When La3Mg4Pt4 (space group Immm, no. 71) is calculated with DFT-r2SCAN, the permittivity at 633 nm (ε1) is -6.6 and the permittivity at 633 nm (ε2) is 14.

We ran DFT-r2SCAN on C54 titanium disilicide (space group Fddd, no. 70) and found that its permittivity at 633 nm (ε1) is 6.9 and its permittivity at 633 nm (ε2) is 20.

We ran DFT-r2SCAN on Y2PdPtAl4 (space group Amm2, no. 38) and found that its permittivity at 633 nm (ε1) is -3.3 and its permittivity at 633 nm (ε2) is 22.

When CoAl4 (space group Cmmm, no. 65) is calculated with DFT-r2SCAN, the permittivity at 633 nm (ε1) is -1.6 and the permittivity at 633 nm (ε2) is 34.

We ran DFT-r2SCAN on Y2Zn2Sn (space group Cmmm, no. 65) and found that its permittivity at 633 nm (ε1) is -0.33 and its permittivity at 633 nm (ε2) is 20.

We ran DFT-r2SCAN on α-ThC2 (space group C2/c) and found that its permittivity at 633 nm (ε1) is -6.2 and its permittivity at 633 nm (ε2) is 13.

When Ba2Pt2GaSn3 (space group Cm, no. 8) is calculated with DFT-r2SCAN, the permittivity at 633 nm (ε1) is 1.3 and the permittivity at 633 nm (ε2) is 14.

We ran DFT-r2SCAN on La2RhIrAs2O2 (space group P-4m2, no. 115) and found that its permittivity at 633 nm (ε1) is 9.6 and its permittivity at 633 nm (ε2) is 4.9.

When Nb4V3Mo4 (space group C2/m, no. 12) is calculated with DFT-r2SCAN, the permittivity at 633 nm (ε1) is -3.5 and the permittivity at 633 nm (ε2) is 29.

We ran DFT-r2SCAN on Ca2Pd5Cu5 (space group Pmmm, no. 47) and found that its permittivity at 633 nm (ε1) is -5.6 and its permittivity at 633 nm (ε2) is 15.

We ran DFT-r2SCAN on Cu3Au8Zn2 (space group Cmmm, no. 65) and found that its permittivity at 633 nm (ε1) is -16 and its permittivity at 633 nm (ε2) is 8.8.

We ran DFT-r2SCAN on HfTi2 (space group Cmcm) and found that its permittivity at 633 nm (ε1) is -1.0 and its permittivity at 633 nm (ε2) is 30.

We ran DFT-r2SCAN on Sr2AgAu4Ga3 (space group P-4m2, no. 115) and found that its permittivity at 633 nm (ε1) is -15 and its permittivity at 633 nm (ε2) is 14.

When Ag3GeS4 (space group I-42m, no. 121) is calculated with DFT-r2SCAN, the permittivity at 633 nm (ε1) is 3.7 and the permittivity at 633 nm (ε2) is 0.70.

We ran DFT-r2SCAN on LiPd7 (space group Fm-3m, no. 225) and found that its permittivity at 633 nm (ε1) is -15 and its permittivity at 633 nm (ε2) is 15.

We ran DFT-r2SCAN on Rh2MnSi (space group Fm-3m, no. 225) and found that its permittivity at 633 nm (ε1) is 4.9 and its permittivity at 633 nm (ε2) is 16.

When LaY3Pd12 (space group P4/mmm, no. 123) is calculated with DFT-r2SCAN, the permittivity at 633 nm (ε1) is 17 and the permittivity at 633 nm (ε2) is 12.

When MgRhIn4 (space group Pmma, no. 51) is calculated with DFT-r2SCAN, the permittivity at 633 nm (ε1) is -11 and the permittivity at 633 nm (ε2) is 34.

We ran DFT-r2SCAN on La3Al2Si2 (space group C2/m, no. 12) and found that its permittivity at 633 nm (ε1) is 4.5 and its permittivity at 633 nm (ε2) is 19.

We ran DFT-r2SCAN on PaSc3Ru3 (space group R3m) and found that its permittivity at 633 nm (ε1) is 11 and its permittivity at 633 nm (ε2) is 25.

We ran DFT-r2SCAN on BaPt2In5 (space group Immm, no. 71) and found that its permittivity at 633 nm (ε1) is -11 and its permittivity at 633 nm (ε2) is 20.

We ran DFT-r2SCAN on Ag9Al2Sn (space group P4/mmm, no. 123) and found that its permittivity at 633 nm (ε1) is -19 and its permittivity at 633 nm (ε2) is 8.1.

When BaCaAu4Sn2 (space group R-3m) is calculated with DFT-r2SCAN, the permittivity at 633 nm (ε1) is -13 and the permittivity at 633 nm (ε2) is 15.

We ran DFT-r2SCAN on Pt9AuSn2 (space group P4/mmm, no. 123) and found that its permittivity at 633 nm (ε1) is -10 and its permittivity at 633 nm (ε2) is 35.

We ran DFT-r2SCAN on ScHf2Cu4Ge4 (space group Immm, no. 71) and found that its permittivity at 633 nm (ε1) is 11 and its permittivity at 633 nm (ε2) is 20.

When Ba5AcS6 (space group C2/m, no. 12) is calculated with r2SCAN+rVV10, the permittivity at 633 nm (ε1) is 3.2 and the permittivity at 633 nm (ε2) is 0.10.

When CoRh2Ga8 (space group C2/m) is calculated with DFT-r2SCAN, the permittivity at 633 nm (ε1) is 8.0 and the permittivity at 633 nm (ε2) is 19.

When LaPt2Sb2 (space group P21/m, no. 11) is calculated with DFT-r2SCAN, the permittivity at 633 nm (ε1) is 3.3 and the permittivity at 633 nm (ε2) is 18.

When Ca2Pd3Sn (space group R-3m, no. 166) is calculated with DFT-r2SCAN, the permittivity at 633 nm (ε1) is -10 and the permittivity at 633 nm (ε2) is 13.

When Sr4CuFe3O12 (space group Im-3m, no. 229) is calculated with r2SCAN+U, the permittivity at 633 nm (ε1) is 1.9 and the permittivity at 633 nm (ε2) is 3.4.

When CaAgIn2 (space group Cmcm, no. 63) is calculated with DFT-r2SCAN, the permittivity at 633 nm (ε1) is -1.4 and the permittivity at 633 nm (ε2) is 22.

When Ba2Ag3AlGe4 (space group P-4m2) is calculated with DFT-r2SCAN, the permittivity at 633 nm (ε1) is 4.7 and the permittivity at 633 nm (ε2) is 12.